DFT results

Calculations on tetragonal BVS4 [I-4, tetragonal] with GGA-PBE yield an electron band mass of 0.78 m_e.

Calculations on rhombohedral In3Ga2P4As [R3m, rhombohedral] with LDA (remark: doubtful: the gap is so narrow that the bands may be inverted) yield an electron band mass of 0.03 m_e.

Calculations on monoclinic Sn2GeZnO4 [Pm, monoclinic] with rVV10 yield an electron band mass of 0.68 m_e.

Calculations on In2BiGaO6 [R3] with PBE+D3(BJ) yield an electron band mass of 0.59 m_e.